carlfriesite (CaTe3O8) was studied in HSE, where its energy of formation equals -1.39 eV/atom.

triclinic ordered Cd0.6Hg0.4Se0.8Te0.2 [#1] was studied in PBE0, where its theoretical widest gap near the Fermi level equals 1.214 eV and its theoretical gap between filled and empty levels equals 1.214 eV.

Within HSE03, orthorhombic FeCo3Ge [#63] is found to have a net moment of 1.56 μB/atom.

Au2AgIn [I-4m2] was studied in GGA-PBEsol, where its lowest optical phonon at the zone centre (negative if imaginary) equals 70.41 cm⁻¹.

Within DD-r2SCANH, BaGeAs2O8 [C2/m] is found to have a theoretical widest gap near the Fermi level of 7.041 eV and a theoretical gap between filled and empty levels of 7.041 eV.

Ta substituting for Nb in Nb2Ru6B [Fm-3m] (1 in 8) was studied in HSE, where its density of states within about 0.4 eV of the Fermi level equals 0.368 states/eV per atom.

A (100) film of CaCu9Cd2 (about 8 Å thick, with Ag for the outermost Cd) was studied in DFT-LDA, where its density of states within about 0.2 eV of the Fermi level equals 0.369 states/eV per atom.

Within DFT-LDA, rhombohedral Li4SrBi2 [#166] is found to have a theoretical widest gap near the Fermi level of 0.464 eV and a theoretical gap between filled and empty levels of 0.464 eV.

Within GFN1-xTB (tight binding), a neutral O vacancy (site 4 of 5) in NbTi5O12 [C2/m] (36-atom cell) is found to have a density of states within about 0.4 eV of the Fermi level of 0.647 states/eV per atom.

A Hf dopant on a Sr site (HfSr) in double perovskite Sr2AlTaO6 [#225] (1-in-8 replacement) was studied in r²SCAN, where its lattice constant a equals 7.789 Å, its mean distance from the doped site to its 12 nearest neighbours equals 2.675 Å and its change in volume per atom equals 0.061 %.

Within HISS+SOC, the (100) surface of KInTe2 [I4/mcm] (4.3 Å film) is found to have an electron affinity of 3.06 eV.

Within HSE03, rhombohedral Sn3PtS7Te [#160] is found to have a theoretical band gap of 0.85 eV.